Compound  Space group  Case  Theory  Mean distance from Se to its 8 nearest neighbours [Å]
Na4SeS  Pmmn  2 + 2 superlattice  DFT-PBEsol  2.904